Computed values

RPBE-D3//r2SCAN+rVV10 gives ZnEt2 adsorbed on GaN(0001), with NH2 on three in four of the top Ga atoms and NH3 on the rest (coverage 0.95 per nm², intact) (remark: not checked against measurements; the slab has an unscreened polarization field) an adsorption energy, negative when adsorption is favourable of -0.59 eV.